First-principles data

[r2SCAN meta-GGA] FePd3Zn2 (No. 123): 3d orbital population per Fe atom (occupied states) = 6.5, barycentre of the filled part of the Fe 3d band referenced to the Fermi energy = -3.48 eV, 4d orbital population per Pd atom (occupied states) = 9.5, barycentre of the filled part of the Pd 4d band referenced to the Fermi energy = -3.37 eV, 3d orbital population per Zn atom (occupied states) = 10, barycentre of the filled part of the Zn 3d band referenced to the Fermi energy = -7.47 eV
[r2SCAN meta-GGA] Sr2Pd3Ga9 (C2/c): E_f = -0.55 eV per atom